Simulation summary

SiO2 [P6222] (element: O, temperature: 2000, vacancies: 2) was studied in PET-MAD corrected by r2SCAN, by classical dynamics (remark: an upper limit), where its log10 of the O tracer diffusion coefficient (or its upper bound) at 2000 K with 2% O vacancies, from MD with a DFT-corrected potential equals -8.03 cm²/s.